DFT results

bare TiN(100), MoO2Br2 adsorbed on a full inhibitor layer of aniline (bound by aniline → C6H6N* + ½ H2; 4.5 per nm²), less one molecule per cell,, 1.78 nm² cell, gas at 10 Pa by transition-state theory on r²SCAN+rVV10 (remark: not checked against measurements; with estimated vibrations) -> log10 of the equilibrium fractional coverage by the intact molecule, ignoring reactions (400 °C) 0.0
clean Mo(110), bis(tert-butylimido)bis(dimethylamido)molybdenum adsorbed on a full inhibitor layer of butanethiol (bound by BuSH → C4H9S* + ½ H2; 5.9 per nm²), 1.54 nm² cell, gas at 10 Pa by transition-state theory on rev-vdW-DF2//r²SCAN+rVV10 (remark: not checked against measurements; with estimated vibrations) -> log10 of the equilibrium fractional coverage by the intact molecule, ignoring reactions (250 °C) -11.3
a-SiO2 with an OH site density of 4.1 sites/nm², isopropoxodimethylaluminium adsorbed on a full inhibitor layer of bis(dimethylamino)dimethylsilane (bound by SiMe2(NMe2)2 + H* → SiC4H12N* + C2H7N; 2.1 per nm²), 1.45 nm² cell, gas at 10 Pa by transition-state theory on ωB97M-V//r²SCAN+rVV10 (remark: not checked against measurements; one patch of a glass that a learned potential made; the slab has a lower form; with estimated vibrations) -> log10 of the equilibrium fractional coverage by the intact molecule, ignoring reactions (250 °C) -3.1
clean Ru(0001), hexanethiol adsorbed, 1.01 nm² cell, gas at 10 Pa by transition-state theory on r²SCAN+rVV10 -> log10 of the equilibrium fractional coverage by the intact molecule, ignoring reactions (250 °C) 0.0
clean Cu(111), Hf(NO3)4 adsorbed on a full inhibitor layer of acetic acid (bound by AcOH → C2H3O2* + ½ H2; 6.7 per nm²), less one molecule per cell,, 1.48 nm² cell, gas at 10 Pa by transition-state theory on rev-vdW-DF2//r²SCAN+rVV10 (remark: not checked against measurements; with estimated vibrations) -> log10 of the equilibrium fractional coverage by the intact molecule, ignoring reactions (250 °C) -8.7
amorphous Si3N4 with 4.3 NH2 and 4.3 NH per 100 Å² of surface, bis(ethylbenzene)molybdenum adsorbed on a full inhibitor layer of acetic acid (bound by AcOH + NH2* → C2H3O2* + NH3; 4.3 per nm²), less one molecule per cell,, 1.16 nm² cell, gas at 10 Pa by transition-state theory on r²SCAN+rVV10 (remark: not checked against measurements; one patch of a glass that a learned potential made; the slab has a lower form; with estimated vibrations) -> log10 of the equilibrium fractional coverage by the intact molecule, ignoring reactions (250 °C) -5.1
bare W(110), Mo(CO)6 adsorbed on a full inhibitor layer of (dimethylamino)trimethylsilane (bound by SiMe3(NMe2) → SiC5H14N* + ½ H2; 2.0 per nm²), less one molecule per cell,, 1.48 nm² cell, gas at 10 Pa by transition-state theory on optB88-vdW//r²SCAN+rVV10 (remark: not checked against measurements; with estimated vibrations) -> log10 of the equilibrium fractional coverage by the intact molecule, ignoring reactions (250 °C) -7.5
OH-terminated a-Al2O3 (7.2 groups/nm²) following O–H* + Mo[NC(CH3)3]2[N(CH3)2]2(g) → O–Mo[NC(CH3)3]2[N(CH3)2]* + HN(CH3)2(g), H2 adsorbed, 2.22 nm² cell, gas at 10 Pa by transition-state theory on optB88-vdW//r²SCAN+rVV10 (remark: not checked against measurements; one patch of a glass that a learned potential made; the precursor's own reaction is doubtful; the slab has a lower form) -> log10 of the equilibrium fractional coverage by the intact molecule, ignoring reactions (250 °C) -7.8